First-principles data

According to r²SCAN+rVV10, Br$_{5}$InSn$_{2}$ [#140] has an electric field gradient (EFG) V$_{zz}$ at indium nuclei of 0.58 ×10²¹ V/m², a (V$_{xx}$ − V$_{yy}$)/V$_{zz}$ at the In site of 0.00, an absolute value of the nuclear quadrupole coupling constant of indium of 10.9 MHz, a highest In NQR frequency of 1.82 MHz, an electric field gradient (EFG) V$_{zz}$ at tin nuclei of 11.1 ×10²¹ V/m² and a (V$_{xx}$ − V$_{yy}$)/V$_{zz}$ at the Sn site of 0.71.
At the r²SCAN+rVV10 level, La3SbSe2 [P-3m1] shows an electric field gradient (EFG) V$_{zz}$ at antimony nuclei of 1.53 ×10²¹ V/m², a (V$_{xx}$ − V$_{yy}$)/V$_{zz}$ at the Sb site of 0.00, an absolute value of the nuclear quadrupole coupling constant of antimony of 20.1 MHz, a highest Sb NQR frequency of 6.03 MHz, an electric field gradient (EFG) V$_{zz}$ at selenium nuclei of -1.28 ×10²¹ V/m² and a (V$_{xx}$ − V$_{yy}$)/V$_{zz}$ at the Se site of 0.00.
According to DFT-r2SCAN, Ca$_{3}$N$_{8}$WZr$_{3}$ [#166] has an electric field gradient (EFG) V$_{zz}$ at calcium nuclei of -2.97 ×10²¹ V/m², a (V$_{xx}$ − V$_{yy}$)/V$_{zz}$ at the Ca site of 0.03, an absolute value of the nuclear quadrupole coupling constant of calcium of 2.93 MHz, a highest Ca NQR frequency of 0.627 MHz, an electric field gradient (EFG) V$_{zz}$ at zirconium nuclei of 4.81 ×10²¹ V/m² and a (V$_{xx}$ − V$_{yy}$)/V$_{zz}$ at the Zr site of 0.62.
At the DFT-r2SCAN level, Pt$_{2}$Sr$_{2}$Zn$_{15}$ [#166] shows an electric field gradient (EFG) V$_{zz}$ at strontium nuclei of -1.74 ×10²¹ V/m², a (V$_{xx}$ − V$_{yy}$)/V$_{zz}$ at the Sr site of 0.00, an absolute value of the nuclear quadrupole coupling constant of strontium of 12.9 MHz and a highest Sr NQR frequency of 2.14 MHz.
According to r²SCAN+U, F$_{6}$MoTl$_{3}$ [#166] has an electric field gradient (EFG) V$_{zz}$ at thallium nuclei of -11.1 ×10²¹ V/m² and a (V$_{xx}$ − V$_{yy}$)/V$_{zz}$ at the Tl site of 0.65.
At the r²SCAN+rVV10 level, ordered BaTe$_{0.5}$S$_{0.5}$ [#194] shows an electric field gradient (EFG) V$_{zz}$ at barium nuclei of -0.24 ×10²¹ V/m², a (V$_{xx}$ − V$_{yy}$)/V$_{zz}$ at the Ba site of 0.00, an absolute value of the nuclear quadrupole coupling constant of barium of 1.36 MHz, a highest Ba NQR frequency of 0.681 MHz, an electric field gradient (EFG) V$_{zz}$ at tellurium nuclei of 5.61 ×10²¹ V/m² and a (V$_{xx}$ − V$_{yy}$)/V$_{zz}$ at the Te site of 0.00.
At the DFT-r2SCAN level, MoP$_{2}$Ru [#194] shows an electric field gradient (EFG) V$_{zz}$ at molybdenum nuclei of -2.13 ×10²¹ V/m², a (V$_{xx}$ − V$_{yy}$)/V$_{zz}$ at the Mo site of 0.00, an absolute value of the nuclear quadrupole coupling constant of molybdenum of 1.13 MHz, a highest Mo NQR frequency of 0.340 MHz, an electric field gradient (EFG) V$_{zz}$ at ruthenium nuclei of 1.45 ×10²¹ V/m² and a (V$_{xx}$ − V$_{yy}$)/V$_{zz}$ at the Ru site of 0.00.
At the DFT-r2SCAN level, LiSrC3O3N3 [C2/c] shows an electric field gradient (EFG) V$_{zz}$ at lithium nuclei of 0.133 ×10²¹ V/m², a (V$_{xx}$ − V$_{yy}$)/V$_{zz}$ at the Li site of 0.97, an absolute value of the nuclear quadrupole coupling constant of lithium of 0.129 MHz, a highest Li NQR frequency of 0.074 MHz, an electric field gradient (EFG) V$_{zz}$ at strontium nuclei of 5.13 ×10²¹ V/m² and a (V$_{xx}$ − V$_{yy}$)/V$_{zz}$ at the Sr site of 0.84.
According to DFT-r2SCAN, PtRu$_{3}$Si$_{4}$Y$_{2}$ [#115] has an electric field gradient (EFG) V$_{zz}$ at yttrium nuclei of -6.10 ×10²¹ V/m² and a (V$_{xx}$ − V$_{yy}$)/V$_{zz}$ at the Y site of 0.06.
According to DFT-r2SCAN, Ba$_{2}$Ir$_{3}$O$_{12}$Sb [#5] has an electric field gradient (EFG) V$_{zz}$ at barium nuclei of 2.56 ×10²¹ V/m², a (V$_{xx}$ − V$_{yy}$)/V$_{zz}$ at the Ba site of 0.77, an absolute value of the nuclear quadrupole coupling constant of barium of 14.6 MHz, a highest Ba NQR frequency of 7.98 MHz, an electric field gradient (EFG) V$_{zz}$ at antimony nuclei of 4.63 ×10²¹ V/m² and a (V$_{xx}$ − V$_{yy}$)/V$_{zz}$ at the Sb site of 0.21.
At the DFT-r2SCAN level, F$_{8}$NaTl$_{3}$Zn$_{2}$ [#164] shows an electric field gradient (EFG) V$_{zz}$ at sodium nuclei of -0.92 ×10²¹ V/m², a (V$_{xx}$ − V$_{yy}$)/V$_{zz}$ at the Na site of 0.00, an absolute value of the nuclear quadrupole coupling constant of sodium of 2.30 MHz, a highest Na NQR frequency of 1.15 MHz, an electric field gradient (EFG) V$_{zz}$ at zinc nuclei of -2.18 ×10²¹ V/m² and a (V$_{xx}$ − V$_{yy}$)/V$_{zz}$ at the Zn site of 0.00.
According to r²SCAN+rVV10, BiCl$_{6}$Sb [#1] has an electric field gradient (EFG) V$_{zz}$ at bismuth nuclei of -20.9 ×10²¹ V/m², a (V$_{xx}$ − V$_{yy}$)/V$_{zz}$ at the Bi site of 0.34, an absolute value of the nuclear quadrupole coupling constant of bismuth of 214 MHz, a highest Bi NQR frequency of 35.2 MHz, an electric field gradient (EFG) V$_{zz}$ at antimony nuclei of -23.0 ×10²¹ V/m² and a (V$_{xx}$ − V$_{yy}$)/V$_{zz}$ at the Sb site of 0.35.
At the DFT-r2SCAN level, AlFrO$_{8}$S$_{2}$ [#147] shows an electric field gradient (EFG) V$_{zz}$ at sulfur nuclei of -3.17 ×10²¹ V/m², a (V$_{xx}$ − V$_{yy}$)/V$_{zz}$ at the S site of 0.00, an absolute value of the nuclear quadrupole coupling constant of sulfur of 5.31 MHz and a highest S NQR frequency of 2.66 MHz.
At the DFT-r2SCAN level, Na2AgAlAs2 [Ibam] shows an electric field gradient (EFG) V$_{zz}$ at sodium nuclei of 0.45 ×10²¹ V/m², a (V$_{xx}$ − V$_{yy}$)/V$_{zz}$ at the Na site of 0.44, an absolute value of the nuclear quadrupole coupling constant of sodium of 1.13 MHz, a highest Na NQR frequency of 0.585 MHz, an electric field gradient (EFG) V$_{zz}$ at silver nuclei of 1.87 ×10²¹ V/m² and a (V$_{xx}$ − V$_{yy}$)/V$_{zz}$ at the Ag site of 0.44.
At the r²SCAN+rVV10 level, ordered LaSe$_{0.2}$S$_{0.8}$ [#71] shows an electric field gradient (EFG) V$_{zz}$ at selenium nuclei of -1.86 ×10²¹ V/m² and a (V$_{xx}$ − V$_{yy}$)/V$_{zz}$ at the Se site of 0.24.
According to r²SCAN+U, AmCu$_{2}$NbO$_{8}$Ra$_{2}$ [#123] has an electric field gradient (EFG) V$_{zz}$ at radium nuclei of 8.00 ×10²¹ V/m², a (V$_{xx}$ − V$_{yy}$)/V$_{zz}$ at the Ra site of 0.01, an electric field gradient (EFG) V$_{zz}$ at copper nuclei of -8.31 ×10²¹ V/m², a (V$_{xx}$ − V$_{yy}$)/V$_{zz}$ at the Cu site of 0.02, an absolute value of the nuclear quadrupole coupling constant of copper of 44.2 MHz and a highest Cu NQR frequency of 22.1 MHz.
According to DFT-r2SCAN, ScNiAs2 [P4/nmm] has an electric field gradient (EFG) V$_{zz}$ at scandium nuclei of -0.82 ×10²¹ V/m², a (V$_{xx}$ − V$_{yy}$)/V$_{zz}$ at the Sc site of 0.00, an absolute value of the nuclear quadrupole coupling constant of scandium of 4.37 MHz, a highest Sc NQR frequency of 0.936 MHz, an electric field gradient (EFG) V$_{zz}$ at nickel nuclei of 3.05 ×10²¹ V/m² and a (V$_{xx}$ − V$_{yy}$)/V$_{zz}$ at the Ni site of 0.00.
At the DFT-r2SCAN level, MgRuGa [Pmmm] shows an electric field gradient (EFG) V$_{zz}$ at magnesium nuclei of 3.36 ×10²¹ V/m², a (V$_{xx}$ − V$_{yy}$)/V$_{zz}$ at the Mg site of 0.96, an absolute value of the nuclear quadrupole coupling constant of magnesium of 16.2 MHz, a highest Mg NQR frequency of 4.31 MHz, an electric field gradient (EFG) V$_{zz}$ at ruthenium nuclei of 10.3 ×10²¹ V/m² and a (V$_{xx}$ − V$_{yy}$)/V$_{zz}$ at the Ru site of 0.80.
At the DFT-r2SCAN level, CuSi$_{4}$Zr$_{4}$ [#12] shows an electric field gradient (EFG) V$_{zz}$ at copper nuclei of -3.11 ×10²¹ V/m², a (V$_{xx}$ − V$_{yy}$)/V$_{zz}$ at the Cu site of 0.08, an absolute value of the nuclear quadrupole coupling constant of copper of 16.5 MHz and a highest Cu NQR frequency of 8.27 MHz.
At the r²SCAN+U level, Br$_{2}$F$_{2}$K$_{2}$Mn [#139] shows an electric field gradient (EFG) V$_{zz}$ at potassium nuclei of 1.39 ×10²¹ V/m², a (V$_{xx}$ − V$_{yy}$)/V$_{zz}$ at the K site of 0.00, an absolute value of the nuclear quadrupole coupling constant of potassium of 2.03 MHz, a highest K NQR frequency of 1.01 MHz, an electric field gradient (EFG) V$_{zz}$ at manganese nuclei of -0.71 ×10²¹ V/m² and a (V$_{xx}$ − V$_{yy}$)/V$_{zz}$ at the Mn site of 0.00.
According to r²SCAN+rVV10, AlSe2 [C2/m] has an electric field gradient (EFG) V$_{zz}$ at aluminum nuclei of 1.09 ×10²¹ V/m², a (V$_{xx}$ − V$_{yy}$)/V$_{zz}$ at the Al site of 0.10, an absolute value of the nuclear quadrupole coupling constant of aluminum of 3.87 MHz and a highest Al NQR frequency of 1.16 MHz.
At the r²SCAN+rVV10 level, C$_{18}$H$_{18}$BNO [#2] shows an electric field gradient (EFG) V$_{zz}$ at boron nuclei of 1.46 ×10²¹ V/m², a (V$_{xx}$ − V$_{yy}$)/V$_{zz}$ at the B site of 0.11, an absolute value of the nuclear quadrupole coupling constant of boron of 1.43 MHz, a highest B NQR frequency of 0.717 MHz, an electric field gradient (EFG) V$_{zz}$ at oxygen nuclei of 16.9 ×10²¹ V/m² and a (V$_{xx}$ − V$_{yy}$)/V$_{zz}$ at the O site of 0.60.
According to DFT-r2SCAN, Ca$_{2}$IrRh$_{3}$Sb$_{4}$ [#115] has an electric field gradient (EFG) V$_{zz}$ at calcium nuclei of 0.55 ×10²¹ V/m², a (V$_{xx}$ − V$_{yy}$)/V$_{zz}$ at the Ca site of 0.35, an absolute value of the nuclear quadrupole coupling constant of calcium of 0.540 MHz and a highest Ca NQR frequency of 0.114 MHz.
At the r²SCAN+rVV10 level, AlAuMg$_{2}$Se$_{4}$ [#121] shows an electric field gradient (EFG) V$_{zz}$ at magnesium nuclei of 0.071 ×10²¹ V/m², a (V$_{xx}$ − V$_{yy}$)/V$_{zz}$ at the Mg site of 0.00, an absolute value of the nuclear quadrupole coupling constant of magnesium of 0.343 MHz, a highest Mg NQR frequency of 0.103 MHz, an electric field gradient (EFG) V$_{zz}$ at aluminum nuclei of -0.25 ×10²¹ V/m² and a (V$_{xx}$ − V$_{yy}$)/V$_{zz}$ at the Al site of 0.00.
According to DFT-r2SCAN, F$_{6}$RbScTl$_{2}$ [#14] has an electric field gradient (EFG) V$_{zz}$ at scandium nuclei of 1.00 ×10²¹ V/m², a (V$_{xx}$ − V$_{yy}$)/V$_{zz}$ at the Sc site of 0.92, an absolute value of the nuclear quadrupole coupling constant of scandium of 5.34 MHz and a highest Sc NQR frequency of 1.04 MHz.
At the DFT-r2SCAN level, CoSbTe [#198] shows an electric field gradient (EFG) V$_{zz}$ at cobalt nuclei of -4.15 ×10²¹ V/m², a (V$_{xx}$ − V$_{yy}$)/V$_{zz}$ at the Co site of 0.00, an absolute value of the nuclear quadrupole coupling constant of cobalt of 42.2 MHz, a highest Co NQR frequency of 9.04 MHz, an electric field gradient (EFG) V$_{zz}$ at antimony nuclei of 30.6 ×10²¹ V/m² and a (V$_{xx}$ − V$_{yy}$)/V$_{zz}$ at the Sb site of 0.00.
According to r²SCAN+rVV10, Ba$_{2}$Se$_{5}$ZnZr [#36] has an electric field gradient (EFG) V$_{zz}$ at zinc nuclei of 6.96 ×10²¹ V/m², a (V$_{xx}$ − V$_{yy}$)/V$_{zz}$ at the Zn site of 0.38, an absolute value of the nuclear quadrupole coupling constant of zinc of 20.5 MHz, a highest Zn NQR frequency of 6.00 MHz, an electric field gradient (EFG) V$_{zz}$ at zirconium nuclei of -6.35 ×10²¹ V/m² and a (V$_{xx}$ − V$_{yy}$)/V$_{zz}$ at the Zr site of 0.35.
At the DFT-r2SCAN level, Au$_{8}$In$_{2}$Sb [#2] shows an electric field gradient (EFG) V$_{zz}$ at indium nuclei of -5.41 ×10²¹ V/m², a (V$_{xx}$ − V$_{yy}$)/V$_{zz}$ at the In site of 0.44, an absolute value of the nuclear quadrupole coupling constant of indium of 101 MHz, a highest In NQR frequency of 16.6 MHz, an electric field gradient (EFG) V$_{zz}$ at antimony nuclei of -10.6 ×10²¹ V/m² and a (V$_{xx}$ − V$_{yy}$)/V$_{zz}$ at the Sb site of 0.61.
According to DFT-r2SCAN, BrF$_{5}$Sn$_{3}$ [#14] has an electric field gradient (EFG) V$_{zz}$ at bromine nuclei of 2.86 ×10²¹ V/m², a (V$_{xx}$ − V$_{yy}$)/V$_{zz}$ at the Br site of 0.69, an absolute value of the nuclear quadrupole coupling constant of bromine of 21.4 MHz and a highest Br NQR frequency of 11.5 MHz.
At the DFT-r2SCAN level, AgAu$_{2}$Ba$_{6}$Ir [#146] shows an electric field gradient (EFG) V$_{zz}$ at silver nuclei of -1.41 ×10²¹ V/m² and a (V$_{xx}$ − V$_{yy}$)/V$_{zz}$ at the Ag site of 0.00.
At the DFT-r2SCAN level, potassium hexafluoroiodate(V) [#148] shows an electric field gradient (EFG) V$_{zz}$ at potassium nuclei of 1.34 ×10²¹ V/m², a (V$_{xx}$ − V$_{yy}$)/V$_{zz}$ at the K site of 0.00, an absolute value of the nuclear quadrupole coupling constant of potassium of 1.96 MHz, a highest K NQR frequency of 0.979 MHz, an electric field gradient (EFG) V$_{zz}$ at iodine nuclei of -0.02 ×10²¹ V/m² and a (V$_{xx}$ − V$_{yy}$)/V$_{zz}$ at the I site of 0.00.
At the DFT-r2SCAN level, MnRh6Cu [P4/mmm] shows an electric field gradient (EFG) V$_{zz}$ at manganese nuclei of -0.16 ×10²¹ V/m², a (V$_{xx}$ − V$_{yy}$)/V$_{zz}$ at the Mn site of 0.00, an absolute value of the nuclear quadrupole coupling constant of manganese of 1.30 MHz, a highest Mn NQR frequency of 0.389 MHz, an electric field gradient (EFG) V$_{zz}$ at copper nuclei of 0.14 ×10²¹ V/m² and a (V$_{xx}$ − V$_{yy}$)/V$_{zz}$ at the Cu site of 0.00.